Calculated properties

At the PBEsol level, U2Nb in P6/mmm, #191 shows a mean density of states in a window of roughly ±0.2 eV centred on E_F of 1.512 states/eV per atom and a mean Fermi velocity ⟨v_F⟩ of 2.323 10⁵ m/s.
According to r²SCAN+D3(BJ), 2H-gallium(II) sulfide (sheared by +4.5% between the [11-20] and [1-100] axes) has a hole effective mass (harmonic mean over directions) of 0.479 m₀, an energy relative to the unstrained structure of 6.143 meV/atom and a stress in shear of 2.079 GPa.